Calculated properties

Bi4Ni4Ti3 (I-42m) by DFT-r2SCAN => atomic volume 20 Å^3/atom